* monoclinic NbInO4: r²SCAN dimensionless Fröhlich hole–LO-phonon coupling strength 3.2, Fröhlich α for electrons 2.4
* anhydrite (CaSO4) (Cmcm): r²SCAN dimensionless Fröhlich hole–LO-phonon coupling strength 8.0, Fröhlich α for electrons 2.7
* chalcopyrite AgGaS2 (I-42d): r²SCAN dimensionless Fröhlich hole–LO-phonon coupling strength 0.87, Fröhlich α for electrons 0.41
* GaCuSiSe4 (I-4): r²SCAN dimensionless Fröhlich hole–LO-phonon coupling strength 0.58, Fröhlich α for electrons 0.33
* SrSi2O5 (Cmce): r²SCAN dimensionless Fröhlich hole–LO-phonon coupling strength 6.7, Fröhlich α for electrons 2.3
* Ba3Te2Se (P-3m1): r²SCAN dimensionless Fröhlich hole–LO-phonon coupling strength 2.2, Fröhlich α for electrons 1.9
* ZrP2S6 (P42/m): r²SCAN dimensionless Fröhlich hole–LO-phonon coupling strength 1.3, Fröhlich α for electrons 1.1
* AgIn3P2Se2 (P-4m2): r²SCAN dimensionless Fröhlich hole–LO-phonon coupling strength 0.41, Fröhlich α for electrons 0.15
* Mg2Si2As3P (C2): r²SCAN dimensionless Fröhlich hole–LO-phonon coupling strength 0.25, Fröhlich α for electrons 0.25
* Al6Cd4O12Te (I-43m): r²SCAN dimensionless Fröhlich hole–LO-phonon coupling strength 11, Fröhlich α for electrons 1.7
* tetragonal NbO5P: r²SCAN dimensionless Fröhlich hole–LO-phonon coupling strength 3.2, Fröhlich α for electrons 3.3
* Zn2SnO4 (P4122): r²SCAN dimensionless Fröhlich hole–LO-phonon coupling strength 4.0, Fröhlich α for electrons 1.1
* MoY6O12 (R-3): r²SCAN dimensionless Fröhlich hole–LO-phonon coupling strength 5.0, Fröhlich α for electrons 8.3
* Ag2GeS3 (Cmc21): r²SCAN dimensionless Fröhlich hole–LO-phonon coupling strength 0.95, Fröhlich α for electrons 0.41
* YNaP2S6 (P-1): r²SCAN dimensionless Fröhlich hole–LO-phonon coupling strength 3.4, Fröhlich α for electrons 2.6
* zinc-blende CdTe: r²SCAN dimensionless Fröhlich hole–LO-phonon coupling strength 0.72, Fröhlich α for electrons 0.30
* VOF3 (P21/c): r²SCAN dimensionless Fröhlich hole–LO-phonon coupling strength 11, Fröhlich α for electrons 14
* rhombohedral Al4C3: r²SCAN dimensionless Fröhlich hole–LO-phonon coupling strength 1.2, Fröhlich α for electrons 0.61
* TaYO4 (P21/c): r²SCAN dimensionless Fröhlich hole–LO-phonon coupling strength 4.5, Fröhlich α for electrons 3.6
* delafossite CuYO2 (R-3m): r²SCAN dimensionless Fröhlich hole–LO-phonon coupling strength 3.9, Fröhlich α for electrons 1.6
* WMgO4 (P2/c): r²SCAN dimensionless Fröhlich hole–LO-phonon coupling strength 3.3, Fröhlich α for electrons 3.1
* BaP4Te2 (Pnma): r²SCAN dimensionless Fröhlich hole–LO-phonon coupling strength 0.96, Fröhlich α for electrons 0.86
* IrSbTe (P213): r²SCAN dimensionless Fröhlich hole–LO-phonon coupling strength 0.18, Fröhlich α for electrons 0.32
* Th3P4 (I-43d): r²SCAN dimensionless Fröhlich hole–LO-phonon coupling strength 0.43, Fröhlich α for electrons 0.27
* ordered Mg0.5Zn0.5O (Pna21): r²SCAN dimensionless Fröhlich hole–LO-phonon coupling strength 3.4, Fröhlich α for electrons 1.1
* CaB4O7 (Pmn21): r²SCAN dimensionless Fröhlich hole–LO-phonon coupling strength 7.4, Fröhlich α for electrons 5.1
* alpha-As2Se3: r²SCAN dimensionless Fröhlich hole–LO-phonon coupling strength 0.64, Fröhlich α for electrons 0.55
* marcasite-type RuTe2: r²SCAN dimensionless Fröhlich hole–LO-phonon coupling strength 0.21, Fröhlich α for electrons 0.30
* MgBa2B2S6 (C2/m): r²SCAN dimensionless Fröhlich hole–LO-phonon coupling strength 3.4, Fröhlich α for electrons 2.6
* CuBSeS (Cc): r²SCAN dimensionless Fröhlich hole–LO-phonon coupling strength 0.18, Fröhlich α for electrons 0.16
* Cu2SiS3 (Cmc21): r²SCAN dimensionless Fröhlich hole–LO-phonon coupling strength 0.35, Fröhlich α for electrons 0.30
* wurtz-stannite SnCdAg2S4: r²SCAN dimensionless Fröhlich hole–LO-phonon coupling strength 0.85, Fröhlich α for electrons 0.37